A freestanding sheet of InSb3Se4Te2 was studied in DFT-PBE (remark: doubtful), where its ionization energy equals 5.3 eV. A freestanding sheet of ordered In0.5Ga0.5Se (+3.2% uniaxial strain along the shortest lattice vector, other dimensions fixed) was studied in HSE03 (remark: doubtful), where its ionization energy equals 6.2 eV. A freestanding sheet of gallium selenide (biaxial strain ε∥ = -1%) was studied in DFT-PBEsol, where its ionization energy equals 5.9 eV. Within PBEsol+D3, a freestanding sheet of antimony oxysulfide is found to have an ionization energy of 5.3 eV. Within DFT-PBEsol, a sheet of WSSe (+2% uniaxial strain in its plane, at right angles to a shortest lattice vector) is found to have an ionization energy of 5.4 eV. A sheet of Ge2SbScSe5 (+1% biaxial strain in its plane) was studied in DFT-PBEsol (remark: doubtful), where its ionization energy equals 5.0 eV. Within SCAN, a freestanding sheet of PdPtSe2S2 is found to have an ionization energy of 5.5 eV. Within HSE06@PBE, a sheet of InBr is found to have an ionization energy of 5.5 eV.